According to rVV10, S₃Se₃TiZr₂ (space group P3m1, no. 156) (remark: doubtful: the gap is so narrow that the bands may be inverted) has a reciprocal of the direction-averaged inverse hole effective mass of 0.187 m_e.
At the HISS level, lanthanum aluminum sulfide (LaAlS₂) (space group Pmn2₁, no. 31) (remark: doubtful) shows a reciprocal of the direction-averaged inverse hole effective mass of 0.770 m_e.
According to r2SCAN, WRe2S2Se4 (space group Cm) (remark: doubtful: the gap is so narrow that the bands may be inverted) has a reciprocal of the direction-averaged inverse hole effective mass of 1.455 m_e.
According to AM05, O₄SiZn₂ (space group I-42m, no. 121) has a reciprocal of the direction-averaged inverse hole effective mass of 1.701 m_e, a Hill shear modulus of 37.84 GPa, a Young's modulus (Voigt–Reuss–Hill average) of 101.4 GPa, an elastic modulus C11 of 157.4 GPa and an elastic modulus C12 of 93.97 GPa.
According to r2SCAN, barium silver gold fluoride (BaAgAuF₆) (space group C2, no. 5) has a reciprocal of the direction-averaged inverse hole effective mass of 1.808 m_e.
According to PBEsol, OPo₂Rb₆ (space group P-3m1, no. 164) (remark: doubtful) has a reciprocal of the direction-averaged inverse hole effective mass of 0.796 m_e.
According to PBEsol, lead bismuth titanium oxide (PbBi₂TiO₆) (space group R3, no. 146) has a reciprocal of the direction-averaged inverse hole effective mass of 1.067 m_e, a Hill shear modulus of 15.30 GPa, a Young's modulus (Voigt–Reuss–Hill average) of 43.27 GPa, an elastic modulus C11 of 154.7 GPa and an elastic modulus C12 of 133.8 GPa.
At the TM level, CaS2 (space group Cmcm) shows a reciprocal of the direction-averaged inverse hole effective mass of 0.563 m_e.